Simulation summary

## zirconium manganese germanide ZrMnGe (Pnma), (100) face, terminated by Zr over Mn
DFT-r2SCAN results
average surface stress (f<sub>xx</sub> + f<sub>yy</sub>)/2 (positive in tension): 0.3 N/m

## alpha-Fe2O3 (R-3c), (0001) surface, ending in Fe over 3 O
r2SCAN+U results
out-of-plane displacement of outer iron atoms (positive away from the slab centre): -0.57 angstrom

## calcium yttrium sulfide CaY<sub>2</sub>S<sub>4</sub> (Pnma), interstitial S, at the defect's most favorable μ limit
r2SCAN with HSE06 band edges results
remark: further charges may be stable
formation energy (E<sub>F</sub> = E<sub>g</sub>/2): 0.90 eV

## Ba3SrS4 (P4/mmm), (111) surface, ending in half a plane of BaS over BaS and SrS, from the bulk band edges
r2SCAN+rVV10 results
CBM depth below vacuum: 2.10 eV

## Cu2BeSiSe4 (I-42m), Be on Cu's site, in the growth that favours it most
r2SCAN with HSE06 band edges results
remark: further charges may be stable
formation energy (E<sub>F</sub> = E<sub>g</sub>/2): 0.94 eV

## (100)-oriented cubic F<sub>3</sub>NiRb surface, terminated by NiF<sub>2</sub> over RbF, from the bulk band edges
DFT-HSE06 results
CBM depth below vacuum: 2.21 eV

## TiCr2AlC2 (P63/mmc), (0001) surface, ending in Al over Cr
DFT-r2SCAN results
work function Φ: 4.45 eV

## cobalt silicide Co<sub>2</sub>Si (Pnma), dilute substitutional B impurity at the Si site
DFT-r2SCAN results
remark: with a chemical potential of -0.96 eV for the replaced atom
ΔH<sub>sol</sub> (elemental solute reference): 0.47 eV

## barium yttrium copper selenide BaYCuSe<sub>3</sub> (Cmcm), Y-on-Ba antisite defect, at the defect's most favorable μ limit
r2SCAN+rVV10 with HSE06 band edges results
remark: further charges may be stable
energy of formation for net charge +1 with the electron chemical potential at the VBM: -0.14 eV
energy of formation for net charge 0 with the electron chemical potential at the VBM: 1.60 eV

## bismuth sulfide BiS<sub>2</sub> (P2<sub>1</sub>), (101) face, terminated by S over Bi
r2SCAN+rVV10 results
average surface stress (f<sub>xx</sub> + f<sub>yy</sub>)/2 (positive in tension): 0.3 N/m

## (101)-oriented intermetallic MgRh<sub>4</sub> surface (I4/m), terminated by a half-occupied layer of Mg over Rh
DFT-r2SCAN results
average surface stress (f<sub>xx</sub> + f<sub>yy</sub>)/2 (positive in tension): 2.0 N/m

## (1-10)-oriented Tm<sub>2</sub>(C<sub>2</sub>O<sub>4</sub>)<sub>3</sub>·6H<sub>2</sub>O surface (P-1), terminated by 3 H over OH<sub>2</sub> (out of O<sub>3</sub>H<sub>2</sub>), H, 2 O, 2 O (out of O<sub>3</sub>H<sub>2</sub>) and C, from the bulk band edges
DFT-HSE06 results
remark: 4f levels left out
CBM depth below vacuum: 1.89 eV

## yttrium zirconium oxide Y<sub>4</sub>Zr<sub>3</sub>O<sub>12</sub> (P-1), missing Zr atom, 2i site at (0.15, 0.6, 0.33)
r2SCAN with HSE06 band edges results
(4+/3+) thermodynamic transition level above the valence band edge: 0.60 eV
(4+/3+) thermodynamic transition level below the conduction band edge: 5.22 eV
(+/0) thermodynamic transition level above the valence band edge: 1.53 eV
(+/0) thermodynamic transition level below the conduction band edge: 4.29 eV
(0/-) thermodynamic transition level above the valence band edge: 1.99 eV
(0/-) thermodynamic transition level below the conduction band edge: 3.84 eV

## scandium zirconium oxide Sc<sub>2</sub>ZrO (P6<sub>3</sub>/mmc), (0001) face, terminated by a half-occupied layer of O over Sc
DFT-r2SCAN results
average surface stress (f<sub>xx</sub> + f<sub>yy</sub>)/2 (positive in tension): -2.0 N/m

## D8m Mo<sub>5</sub>Si<sub>3</sub>, dilute Ca impurity
DFT-r2SCAN results
remark: it replaces Mo
ΔH<sub>soln</sub> (at solute saturation): 2.18 eV
solute misfit volume: 8.3 Å³ per solute atom

## (100)-oriented BBaBiS<sub>4</sub> surface (C2/m), terminated by S over Bi, from the bulk band edges
DFT-r2SCAN results
ionization energy: 5.54 eV

## (11-20)-oriented B<sub>3</sub>Ba<sub>3</sub>O<sub>9</sub>Y surface (R-3), terminated by BaO over Ba
DFT-r2SCAN results
position of filled surface states above the valence band edge: 0.45 eV
average surface stress (f<sub>xx</sub> + f<sub>yy</sub>)/2 (positive in tension): 0.8 N/m

## GeO<sub>6</sub>SbSc (P4<sub>2</sub>nm), substitutional Si impurity at the Sb site
DFT-HSE06 results
remark: further charges may be stable
(0/-) thermodynamic transition level above the valence band edge: 0.87 eV
(0/-) thermodynamic transition level below the conduction band edge: 2.92 eV

## (111)-oriented F<sub>2</sub>INaO<sub>2</sub> surface (Cmcm), terminated by a half-occupied layer of NaF<sub>2</sub> over O
DFT-r2SCAN results
specific surface energy: 0.30 J/m²

## wurtsalt N<sub>2</sub>ZnZr, Zr-on-Zn antisite defect
r2SCAN with HSE06 band edges results
remark: further charges may be stable
number of singly occupied orbitals in the +2 charge state: 0.00
number of singly occupied orbitals in the +1 charge state: 1

## diamond-cubic C, Zn interstitial migration, doubly positive
DFT-r2SCAN results
migration barrier in all three dimensions: 0.65 eV

## sinoite (N<sub>2</sub>OSi<sub>2</sub>), substitutional Sn impurity at the Si site
r2SCAN with HSE06 band edges results
zero-phonon line (ZPL) for hole capture at q = -2: 4.47 eV
Franck–Condon relaxation energy on hole trapping by the -2 charge state: 1.87 eV
average phonon energy ⟨ħω⟩ for hole trapping at a defect of charge -2: 47 meV
lower bound on the electron–phonon coupling strength (Huang–Rhys S) for hole capture at defect charge -2: 39.9
classical NMP hole-capture barrier (initial charge state -2): 0.91 eV
emission maximum assuming radiative hole capture by a center of charge -2: 2.60 eV

## La(CN2)Cl (P21/m), La vacancy, in equilibrium with the phases into which the crystal would decompose
r2SCAN with HSE06 band edges results
formation energy (E<sub>F</sub> = E<sub>g</sub>/2): 5.46 eV

## BN, C migration by the vacancy mechanism, zinc-blende, on N's site, paired with a vacancy of N, charge 0
RPA+ on HSE06's orbitals results
remark: this method missed its lab check
migration barrier in all three dimensions: 7.37 eV